DFT results

Crystal	Symmetry	Functional	Result	lab value
triclinic C18H10Cl2O2	P-1, triclinic	r²SCAN+rVV10	effective mass of electrons 6.10 m0	-
tetragonal Mg30AlVO32	P4/mmm, tetragonal	r²SCAN+U	unsigned quadrupole coupling constant (QCC) of V 1.07 MHz; highest-frequency V NQR line 0.228 MHz	-
rhombohedral Cs3Sc3TiS8	R-3m, rhombohedral	r²SCAN+rVV10	electron effective mass in the ab plane 1.1 m0; conduction-band effective mass along c 1.5 m0	-
cubic NaCeOsH6	F-43m, cubic	r²SCAN	shortest Os–H bond length 1.71 Å; shortest Ce–H bond length 2.57 Å; shortest Na–H bond length 2.57 Å	-
monoclinic Ca2Ni2Zn3	C2/m, monoclinic	r²SCAN	calculated bandgap 0.00 eV	-
cubic LuBe13	Fm-3c, cubic	r²SCAN	shear modulus 133 GPa; Young modulus 288 GPa; Poisson ratio (ν) 0.08; ρ 3.77 g/cm³; modulus of hydrostatic compression 115 GPa; universal anisotropy index (5G_V/GR + KV/KR − 6) 0.06	density 3.681 g/cm³ (X-ray density)
triclinic C16H24N2NiO14S2	P-1, triclinic	r²SCAN+rVV10	site-resolved magnetic moment (Ni) 1.69 μ_B	-
orthorhombic TiRuO4	Cmmm, orthorhombic	r²SCAN	bulk modulus K 252 GPa	-
trigonal ZnMnTeO6	P-31c, trigonal	r²SCAN+U	unsigned quadrupole coupling constant (QCC) of Mn 4.94 MHz; highest-frequency Mn NQR line 1.48 MHz; Vzz at the Te nucleus 4.58 ×10²¹ V/m²; asymmetry parameter η of the Te EFG tensor 0.02; Vzz at the O nucleus -11.6 ×10²¹ V/m²; asymmetry parameter η of the O EFG tensor 0.52	-
MgCo3Al2	P4/mmm	r²SCAN	net spin moment 0.00 Bohr magnetons per atom	-
monoclinic Pb6BiSb2I3	C2/m, monoclinic	r²SCAN+rVV10	I 5p contribution to N(EF) in states per eV per I atom 0.00	-
rhombohedral Pb4Sn3WO13	R3m, rhombohedral	r²SCAN	calculated bandgap 1.67 eV	-
Au2PbP2	Cmcm	r²SCAN	Vzz at the Pb nucleus 13.6 ×10²¹ V/m²; asymmetry parameter η of the Pb EFG tensor 0.98; Vzz at the P nucleus -6.08 ×10²¹ V/m²; asymmetry parameter η of the P EFG tensor 0.46	-
K2SnAs2O6	P-3m1	r²SCAN	formation enthalpy -1.69 eV per atom	-
Hf5Sb	C2/m	r²SCAN	closest Hf–Hf contact distance 3.03 Å; shortest Hf–Sb bond length 3.10 Å	-
tetragonal Ti2Rh9Cu	P4/mmm, tetragonal	r²SCAN	CIE 1976 lightness 86; CIELAB a* 1; CIELAB b* (+ yellow, − blue) 0.00; chroma (C*ab) 1	-